Compound	System	Theory	Remark	Enthalpy at 298 K relative to the separated reactants [kJ/mol]
reactant complex of the gas-phase reaction CoCp(CO) + cyclo[NHSiH2NHSiH2] → CoH(cyclo[NSiH2NHSiH2])Cp(CO)	triplet; second reactant: a molecular model of a silazane ring of two Si; surface modeled: silicon nitride	ωB97M-V//ωB97X-D3(BJ)	not checked against measurements; a structure keeps a stray imaginary mode	-47.3
reactant-complex minimum on the gas-phase potential energy surface for the oxidative addition NiCl2 + HCl → NiHCl3	triplet state	PW6B95-D3(BJ)//ωB97X-D3(BJ)	not checked against measurements	-34.3
product complex for the gas-phase silylation reaction SnCl2 + SiH4 → Sn(SiH3)Cl + HCl	singlet state	PW6B95-D3(BJ)//ωB97X-D3(BJ)	not checked against measurements	104.7
gas-phase complex formed between MoCl5 and SiH3NHSiH3 before they react to yield Mo(N(SiH3)2)Cl4 and HCl	doublet; second reactant: a molecular model of an imide bridge; surface modeled: silicon nitride	ωB97M-V//ωB97X-D3(BJ)	not checked against measurements	-63.2
product complex of the gas-phase reaction HfCp2Cl2 + SiH(NH2)3 → HfHCpCl2 + Si(NH2)3(cyclo[CHCHCHCHCH])	singlet; second reactant: a molecular model of a hydride on nitride; surface modeled: silicon nitride	PBE0-D3(BJ)//ωB97X-D3(BJ)	not checked against measurements	58.4
pre-reaction complex of the gas-phase ligand exchange SiCl(CH3)3 + Al(CH3)3 → Si(CH3)4 + Al(CH3)2Cl	singlet state	r2SCAN-D4//ωB97X-D3(BJ)	not checked against measurements	-35.6
pre-reaction complex of the gas-phase ligand exchange SiH2Cl2 + AlCl3 → SiHCl3 + AlHCl2	singlet state	r2SCAN-D4//ωB97X-D3(BJ)	not checked against measurements	-41.8
reactant complex of the gas-phase abstraction Cu(acac)2 + OH → Cu(CH3C(O)CHC(CH2)O)(acac) + H2O	triplet; acac: acetylacetonate	PW6B95-D3(BJ)//ωB97X-D3(BJ)	not checked against measurements	-56.0